NiKF₂Cl₂ (P4/mmm, tetragonal) / r2SCAN / electronic DOS in a window of about ±0.2 eV centered on the Fermi energy 0.213 states/eV per atom